First-principles data

In₆IrO₁₂ (R3̄), +0.5% [0001] uniaxial strain by N12 → volume 12.2 Å³/atom
MnPd3Ni12 (P4/mmm) by PET-OMat-S (machine-learned potential) → volume 11.8 Å³/atom